compound	case	functional	remark	result
Si(110), with one H on each top Si atom	etch step (*Si)(*SiH)2Si(OH) + H2O(g) + H2O(g) → (*SiH)2Si(OH)2 + *SiH + H2O(g) (H2O breaking the Si-Si back bond, with a second H2O as the proton's relay), 1.25 nm² cell	transition-state theory on r2SCAN+rVV10	this method missed its lab check on barriers; a higher saddle may lie on the way	log10 of the rate constant in s⁻¹ for reaction from the adsorbed state at 25 °C -16.9; log10 of the rate constant in s⁻¹ for reaction from the adsorbed state at 250 °C -5.1; log10 of the rate constant in s⁻¹ for reaction from the adsorbed state at 600 °C 1.1
amorphous SiO2 with 4.1 OH/nm²	reaction O-H* + SiH3(NiPr2) → O-SiH3* + HNiPr2 (first ligand exchange), lateral cell area of 1.45 nm²	transition-state theory on rev-vdW-DF2//r2SCAN+rVV10	r2SCAN+rVV10 missed its lab check on barriers; one patch of a glass that a learned potential made; the products lie above the transition state; the reference surface relaxed to a lower form	log10 of the rate constant in s⁻¹ from the adsorbed state at 100 °C 8.2; log10 of the rate constant in s⁻¹ from the adsorbed state at 200 °C 9.0; log10 of the rate constant in s⁻¹ from the adsorbed state at 300 °C 9.6; log10 of the rate constant in s⁻¹ from the adsorbed state at 400 °C 9.9
otherwise H-covered Si/Ge(001)-(2×1) with 1 ML Si	reaction Cl* + H* → HCl(g) (recombinative desorption) with one atom from each of two neighbouring top atoms that aren't dimerised (SiH-Cl and SiH-H), lateral cell area of 2.56 nm²	transition-state theory on HSE06-D3(BJ)//r2SCAN+rVV10	r2SCAN+rVV10 missed its lab check on barriers; a lower path may exist	base-10 logarithm of the barrier-crossing rate constant in s⁻¹ at 300 °C -5.9; base-10 logarithm of the barrier-crossing rate constant in s⁻¹ at 400 °C -3.1; base-10 logarithm of the barrier-crossing rate constant in s⁻¹ at 500 °C -1.0